Simulation summary

Calculations on perovskite CaTiO3 with 4 Bi for Ca and 4 Sc for Ti in 8 formula units (one quasi-random cell, stress-free, space group Cc, pseudocubic axes a ≤ b ≤ c) with PBEsol on r2SCAN+rVV10 geometries (remark: not checked against measurements) yield an a-axis Born effective charge averaged over the Ca atoms of 2.60 e, an average Born dynamical charge of Ca along b of 2.60 e, an average c-axis Born charge of calcium of 2.70 e, an a-axis Born effective charge averaged over the Bi atoms of 4.54 e, an average Born dynamical charge of Bi along b of 4.54 e and an average c-axis Born charge of bismuth of 4.54 e.